Computed values

HSE06 on r2SCAN+rVV10 geometries predicts that Sn-substituted rutile TiO$_2$ (5 Sn_Ti per 8-f.u. cell) (single quasirandom configuration, fully relaxed at zero pressure) (remark: not checked against measurements) has a reaction energy for formation from 0.375 TiO$_2$ (rutile) + 0.625 SnO$_2$ (rutile) of 79.2 meV per formula unit.